{"compound": "Na2GaAlO4", "space_group": "P2/m", "system": "neutral Ga vacancy", "method": "r2SCAN", "change of the net moment by a vacancy [μB]": 3}